β-Si₃N₄(0001) with 6.0 NH₂/nm² and 6.0 NH/nm², band of the skeletal bend at CH bonded to two C and Hf (the lower in wavenumber of 2 such; 2 modes per cell) at the reacting site after the step N-H* + HfCp(NMe2)3 → N-Hf(C5H5)(NMe2)2* + HNMe2, in-plane cell area of 1.5 nm²; r2SCAN+rVV10 (remark: such values missed their lab check in r2SCAN+rVV10; the product may have lower forms); minimum harmonic wavenumber among the band's modes: 631 cm-1; harmonic wavenumber of the highest mode in the band: 635 cm-1
clean Si(001)-2×1, band of the antisymmetric Ge-H stretch of GeH3 bonded to Ge (2 modes per cell) at the reacting site after the step GeH4(g) → GeH3* + H* (at neighbouring atoms of two dimers in one row (bare Si and bare Ge)), 2.4 nm² cell; r2SCAN+rVV10 (remark: the product may have lower forms); minimum harmonic wavenumber among the band's modes: 2157 cm-1; harmonic wavenumber of the highest mode in the band: 2165 cm-1
OH-terminated α-cristobalite SiO₂(101) with 4.9 single Si-OH groups per nm², band of the C-H stretch of CH bonded to two C and Hf (5 modes per cell) at the reacting site after the step O-H* + HfCp(NMe2)3 → O-Hf(C5H5)(NMe2)2* + HNMe2, in-plane cell area of 1.6 nm²; r2SCAN+rVV10 (remark: such values missed their lab check in r2SCAN+rVV10; the product may have lower forms); minimum harmonic wavenumber among the band's modes: 3202 cm-1; harmonic wavenumber of the highest mode in the band: 3233 cm-1; harmonic IR band position for out-of-plane polarization: 3230 cm-1; infrared absorption wavenumber (harmonic approx., in-plane field): 3225 cm-1
diamond C(111):H surface (one H per top-layer C), band of the bend of CH bonded to three C (mixed with the motion of the slab's own bonds; 8 modes per cell) at the reacting site before the step C-H* + SiMe3(NMe2) → C-SiMe3* + HNMe2, in-plane cell area of 0.9 nm²; r2SCAN+rVV10; minimum harmonic wavenumber among the band's modes: 1247 cm-1; harmonic wavenumber of the highest mode in the band: 1281 cm-1